DFT results

Calculations on the (001) surface of orthorhombic BaIrGa4 (#51) with r2SCAN yield a work function of 2.35 eV.
Calculations on the (013) surface of orthorhombic HfNiAl (#74) (spin-unpolarized) with r2SCAN yield a work function of 4.04 eV.
Calculations on the (21-31) surface of rhombohedral Mg2PtCu3 (#166) with r2SCAN yield a work function of 3.87 eV.
Calculations on the (01-18) surface of NiV3O6 (R-3) with r2SCAN yield a work function of 4.59 eV.